According to r²SCAN, Rh2IrZnAl2 [P4/mmm] has a formation energy of -0.9 eV/atom.
At the r²SCAN level, tetragonal Zr3ReIn [I4mm] shows a formation energy of -0.3 eV/atom.